First-principles data

| Crystal | Symmetry | Case | Functional | Remark | Result |
|---|---|---|---|---|---|
| gaseous W(CO)5(NH3) | - | name: amminepentacarbonyltungsten | B2GP-PLYP-D3(BJ)//ωB97X-D3(BJ) | not checked against measurements; another form is lower in this method | AEA (anion consists of loosely bound fragments) 0.82 eV; anion VDE (anion is a weakly bound complex of fragments) 2.24 eV |
| regular silicon-oxygen bond near the interface of amorphous Al<sub>2</sub>O<sub>3</sub> on amorphous SiO<sub>2</sub> | - | 0.4 Å into the amorphous Al2O3 from interface 1, total charge 0, reaction: Si-O + H2O → Si-OH + H-O | hybrid DFT (HSE06) | one path at one site in one model; not checked against measurements | apparent activation energy relative to the separated neutral site and gas-phase H<sub>2</sub>O 2.03 eV; ΔE<sub>FS</sub> vs. neutral site + H<sub>2</sub>O(g) 0.13 eV |
| single Sn adatom on clean RuAl(110) | - | - | RPBE | the same calculation in r2SCAN+rVV10 missed its lab check on metal adatoms | adatom adsorption energy E<sub>ads</sub> (gas-phase atom as zero, negative if bound) -3.813 eV |
| SiH<sub>3</sub>CH<sub>3</sub>(ads) → CH<sub>3</sub>(ads) + SiH<sub>3</sub>(ads) on CoSi(100) (Co/Si termination, Co precoverage 20.5 nm⁻²) | - | periodic surface cell of 1.17 square nanometres | optB88-vdW//rev-vdW-DF2 | the same calculation in rev-vdW-DF2 missed its lab check on clean surfaces' barriers; an adsorbed state may be short-lived; the path may rise further; only an estimate, as no saddle converged; further bonds break past the saddle | reverse E<sub>a</sub> relative to isolated adsorbed products 0.63 eV |
| the gas-phase dissociative electron attachment e⁻ + WCl5(NEt2) → WCl4(NEt2) + Cl⁻ | - | - | r²SCAN-D4//ωB97X-D3(BJ) | not checked against measurements | E<sub>th</sub> (thermochemical, 0 K) -1.06 eV |
| the reaction Rh(acac)(cod)* → Rh(cyclo[CCH2CH2CHCHCH2CH2CH])(acac)* + H* on Rh(211) precovered with 11.2 H per nm² | - | 1.78 nm² cell, acac: acetylacetonate, cod: 1,5-cyclooctadiene | r²SCAN+rVV10//rev-vdW-DF2 | the same calculation in rev-vdW-DF2 missed its lab check on clean surfaces' barriers; the slab's lower magnetic state isn't used | reaction barrier measured from the adsorbed reactant 0.28 eV; transition-state energy referenced to the vapor-phase reactant -2.78 eV |
| the aqueous cleavage of the Al-N bond of Al(OH)F(H2O)-NHAl(OH)2(H2O) (a cluster model of AlN) by H3PO4 | - | 3 further explicit waters, etchant at 1 mol/L, a path on which the metal first binds the new group | ωB97M-V/SMD//B3LYP-D4 | this method missed its lab check; no saddle was found, so a constrained structure stands in for it; includes the metal's uptake of water; the metal may hold too few waters; forms with a further bridge, which can be much lower, were left out | ΔG‡(TS2) with respect to the separated reactants for Al–N bond scission at 25 °C -5.4 kJ/mol |
| amorphous Ni<sub>50</sub>Ta<sub>50</sub> with one Ta atom replaced by K | - | avg. over sites | PBEsol on r²SCAN geometries | not checked against measurements; a learned potential made the glass; only 2 sites gave a value | formation energy of the substitutional atom, bulk K and Ta references 5.37 eV |
| aqueous cleavage of the Si-H bond of SiH-H on an edge of a ten-atom cage cut from silicon and capped with H, as on a (100) face (a cluster model of silicon) by water (helped by H3PO4) | - | explicit solvation by 3 extra waters, 1 molar etchant, direct channel, not via an adduct | r²SCAN-D4/SMD//B3LYP-D4 | this method missed its lab check; the change with temperature is unreliable | log10 of the pseudo-first-order Eyring rate constant per bond in s⁻¹ at 80 °C and 1 mol/L etchant -7.6; log10 of the pseudo-first-order Eyring rate constant per bond in s⁻¹ at 160 °C and 1 mol/L etchant -5.8 |
| antipolar orthorhombic Pbca HfO<sub>2</sub> with a beryllium cation fraction of 3.12% and a compensating oxygen-vacancy concentration of 1.56% of O sites | - | film constrained in plane to the (001) net of the polar phase, biaxially strained by -2%, own lowest-energy orientation, alloy modeled by one Hf<sub>31</sub>BeO<sub>63</sub> SQS | DFT (r2SCAN) | not checked against measurements | energy referenced to the polar Pca21 film -31.5 meV per formula unit |
| the reaction N2O* → N2* + O* on Mo(110) precovered with 2.3 (Cp) per nm² | - | 1.75 nm² cell | optB88-vdW//rev-vdW-DF2 | the same calculation in rev-vdW-DF2 missed its lab check on clean surfaces' barriers; an adsorbed state may be short-lived; it may split as it lands | reaction barrier measured from the adsorbed reactant 0.01 eV |
| La- and H-doped o-Hf<sub>0.5</sub>Zr<sub>0.5</sub>O<sub>2</sub> (Pca2₁), La on 3.12% of cation sites and H on 1.56% of anion sites | - | fully relaxed, one Zr<sub>16</sub>Hf<sub>15</sub>LaO<sub>63</sub>H SQS, uniform switching through the tetragonal P4_2/nmc structure | r²SCAN+rVV10 | - | mean anion–cation relative displacement 0.563 Å; effective charge per anion over the polarization reversal path -1.92 e |
| α-cristobalite SiO2(101) with 4.9 single silanols per nm² | - | band of the C-O stretch of O bonded to C and Hf (mixed with the Hf-O stretch of O bonded to C and Hf; one mode per cell) at the reacting site after the step O-HfCl3* + tBuOH → O-HfCl2(OtBu)* + HCl (earlier: HfCl4 binds at O-H and loses Cl as HCl), 1.6 nm² cell | DFT (PBEsol) | the product may have lower forms | d<sub>avg</sub> of the bonds involved in the stretching mode 1.454 Å |
| anatase-phase TiO<sub>2</sub>/ZrO<sub>2</sub> superlattice with (100) interfaces | - | alternating 3 and 1 cation layers, stress-free, SG P21/m, directions along the undistorted anatase axes | r²SCAN+rVV10 | not checked against measurements | lattice parameter a 3.818 Å; cell parameter along the b axis 3.827 Å; lattice parameter c 9.895 Å; unit-cell volume per formula unit (V/Z) 36.14 Å3; maximum angular distortion of the unit cell from 90° 1.3 degrees |
| Ge(100)-(2×1):H (one H on each dimer atom) with 3.1 H per nm² replaced by Cl | - | removal of one surface atom as GeCl(g), in-plane supercell area: 1.28 nm2 | RPBE//r²SCAN+rVV10 | not checked against measurements; an upper bound | lowest-energy removal cost among the sites examined, any ligands taken off the surface 3.67 eV |
| amorphous Ga-Zn mixed oxide with a molar Ga-to-Zn ratio of 1:2 | - | O atom (neighbours Zn at 1.89 Å (which has 4 O), Zn at 1.92 Å (4 O), Zn at 1.94 Å (3 O), Zn at 2.14 Å (4 O); 3.03 Å from the defect) at interstitial H (charge -1; as H on metal; nearest metals Zn at 1.6 Å, Zn at 2.0 Å, Zn at 2.7 Å, Zn at 2.9 Å and Zn at 3.0 Å) | LAK on r²SCAN geometries | such values missed their lab check; a learned potential made the glass; usually not the lowest form at this charge; includes a lasting rearrangement of the glass; the sign means little, as η is near 1 | ¹⁷O QCC (C_Q) -3.24 MHz; EFG asymmetry parameter η 0.88 |
| Co | Fm-3m, #225 | [010]-oriented step edge on the (100) face, no reconstruction, monolayer-high, from the (501) vicinal surface with 8.7 Å wide terraces | LDA on rescaled PBEsol geometries | such dipoles came out smaller than the few measured ones | step dipole moment per repeat unit (positive when it reduces the work function) 0.164 D |
| pristine InP(110) | - | band of the P-Si stretch of Si bonded to three C and P (one mode per cell) at the reacting site after the step SiMe3(NMe2) → SiMe3* + NMe2*, slab model with a cell area of 1.5 nm² | rev-vdW-DF2 | not checked against measurements; the product may have lower forms | out-of-plane IR intensity per cell 7.4 km/mol |
| MgZn3Se4 | P-43m | interstitial Co, an ordered alloy | DFT (r2SCAN) | - | r<sub>min</sub>(Co–Se), charge state q = +2 2.46 Å; r<sub>min</sub>(Co–Zn), charge state q = +1 2.59 Å; r<sub>min</sub>(Co–Se), charge state q = 0 2.33 Å |
| AlN(0001), with three F for every four top Al atoms | - | Cl atom (bonded to Ti, and to Al of the surface; one of 2 alike) of intact adsorbed TiCl4, coverage 1.00 per nm² | r²SCAN ΔSCF on r²SCAN+rVV10 geometries | its lab check passed, but had no case like this; the slab has an unscreened polarization field; the slab's own field lowers the top's lines by roughly 0.55 eV against the substrate's; a bond of the surface opens | Cl 2p3/2 core-level binding energy (CLBE, from the surface's pre-adsorption vacuum level, aligned to one measured peak) 205.52 eV |
| 4H-SiC | P6<sub>3</sub>mc, #186 | B<sub>C</sub>-Al<sub>Si</sub> pair, 4H polytype, charge +1, spin 1/2, on the hexagonal site of Si and the quasi-cubic site of C, about Cs symmetry, nucleus: B with 3 Si at 1.93 to 1.96 Å and 1 Al at 2.38 Å, part of the defect and with the most spin | r²SCAN on HSE06 geometries | this charge is never the stable one; probably depends on the cell's size; a mean over unlike nuclei or directions; in a test radical the isotropic part was over 25% off the all-electron value | ¹¹B isotropic HFCC 14.2 MHz; axial part b of the boron-11 hyperfine tensor (where A∥ = a + 2b) 11.0 MHz |
| aqueous In(OH)<sub>2</sub>(H<sub>2</sub>O)-PH<sub>2</sub> + HF reaction (In–P cleavage, InP cluster model) | - | extra explicit waters: 2, etchant: 1 M, path: new group binds to the metal first | ωB97M-V/C-PCM//B3LYP-D4 | this method missed its lab check; the change with temperature is unreliable; the metal has fewer neighbors than in many solids, so may react far more easily than its film; the metal may hold too few waters; ωB97M-V's barriers on metals are below measured ones | log10 of the pseudo-first-order Eyring rate constant per bond in s⁻¹ at 80 °C and 1 mol/L etchant -1.7 |
| CH<sub>3</sub>CH<sub>2</sub>CH<sub>2</sub>C(ads) → CH<sub>3</sub>CH<sub>2</sub>CHC(ads) + H(ads) on Al-terminated Ni<sub>2</sub>Al<sub>3</sub>(10-11) | - | - | rev-vdW-DF2 | not checked against measurements | reaction energy for separately adsorbed reactants and products 0.26 eV |
| amorphous InGaZnO_x (In/Ga/Zn molar ratio 1/1/4) | - | Zn atom (neighbours O at 1.94, 1.98 and 2.14 Å; H at 1.62 Å; nearest metal Zn at 2.93 Å; 1.62 Å from the defect) at an O vacancy holding one H (charge -1; as H on metal; the missing O was bonded to 1 Ga and 2 Zn; nearest metals Ga at 1.6 Å, Zn at 1.7 Å, Zn at 2.3 Å, Zn at 3.1 Å and Zn at 3.2 Å) | HSE06 on r²SCAN geometries | such values missed their lab check; a learned potential made the glass; metals trap two of the electrons, and in HSE06 such forms are almost never as stable as charge +1 | ⁶⁷Zn C_Q 21.0 MHz; EFG asymmetry parameter η 0.46 |